Computed values

| Crystal | Space group | Method | Result |
|---|---|---|---|
| Y3ScMg12 | P4/mmm | DFT (r2SCAN) | volume 25 Å³/atom |
| CuScSe2 | P2/m | hybrid DFT (HSE06) | theoretical least direct gap 1.71 eV; theoretical band gap with spin-orbit coupling 1.17 eV |
| Pb2AcPaSe6 | R3 | r2SCAN+rVV10 | nearest neighbours (Pa–Se) 2.76 Å; nearest neighbours (Pb–Se) 2.99 Å; nearest neighbours (Ac–Se) 3.05 Å |
| DyPt2Ge2 | I4/mmm | DFT (r2SCAN) | mean Bader basin volume (Dy) 16.9 Å³; mean Bader basin volume (Pt) 21.6 Å³; mean Bader basin volume (Ge) 15.9 Å³ |
| Ca4Bi2Sb | I-42d | r2SCAN+rVV10 | electrons per atom (filled shells, Bi 6s) 1.8; band centre from the Fermi level (filled shells, Bi 6s) -9.99 eV; electrons per atom (filled shells, Bi 6p) 4.7; band centre from the Fermi level (filled shells, Bi 6p) -1.33 eV; electrons per atom (filled shells, Sb 5s) 1.8; band centre from the Fermi level (filled shells, Sb 5s) -8.35 eV |
| Rb3InBr4 | I4/mmm | r2SCAN+rVV10 | field gradient Vzz (In) -0.81 ×10²¹ V/m²; field gradient's asymmetry (In) 0.00; quadrupole coupling size (In) 15.1 MHz; highest NQR line (In) 2.52 MHz |
| CaFeGe2O6 | C2/c | r2SCAN+U shifted to the HSE06 gap | refractive index at long wavelengths 1.86; electronic permittivity 3.45; refractive index at 589 nm 1.90; birefringence at long wavelengths 0.056; birefringence at 589 nm 0.066; onset of direct absorption at 1 per μm 3.69 eV |
| CaGa2SiO6 | C2/c | DFT (r2SCAN) | energy above hull 73 meV/atom; cohesive energy 5.57 eV/atom; density 3.99 g/cm³ |